Computed values

compound & space group & case & method & result \\
\hline
NbHfO4 & P-4m2 & under an applied pressure of 15 GPa & DFT-r2SCAN & electronic DOS in a window of about ±0.2 eV centered on the Fermi energy 0.661 states/eV per atom \\
ordered Sn0.5Si2Ge1.5C & Cm & +2% strain applied along the [001] axis & DFT-PBE & electronic DOS in a window of about ±0.2 eV centered on the Fermi energy 0.130 states/eV per atom; E_strain 4.279 meV/atom; applied uniaxial stress (σ > 0 for tension) 3.981 GPa \\
TaOS & Pmn21 & - & DFT-PBEsol & electronic DOS in a window of about ±0.2 eV centered on the Fermi energy 0.531 states/eV per atom \\
WC-type NbN & - & - & DFT-PBE & electronic DOS in a window of about ±0.2 eV centered on the Fermi energy 0.113 states/eV per atom; relative energy vs. the P63/mmc polymorph -190.7 meV/atom \\
AlV2C MAX phase & - & +2% strain applied along the [0001] axis & DFT (LDA) & electronic DOS in a window of about ±0.2 eV centered on the Fermi energy 0.551 states/eV per atom; E_strain 4.206 meV/atom; applied uniaxial stress (σ > 0 for tension) 5.760 GPa \\
RhFe3N & Pm-3m & -0.8% (111) biaxial strain & DFT-r2SCAN & electronic DOS in a window of about ±0.2 eV centered on the Fermi energy 0.562 states/eV per atom; spin polarization near EF -76.15 %; highest spin moment of any atom 2.940 Bohr magnetons \\
Fe2AuGa & P4/mmm & - & DFT-PBEsol & electronic DOS in a window of about ±0.2 eV centered on the Fermi energy 0.743 states/eV per atom; average band velocity magnitude at EF 2.847 10⁵ m/s; spin polarization near EF -51.69 %; highest spin moment of any atom 2.386 Bohr magnetons \\
TiPdGe2 & Pmn21 & - & DFT-PBE & electronic DOS in a window of about ±0.2 eV centered on the Fermi energy 0.350 states/eV per atom \\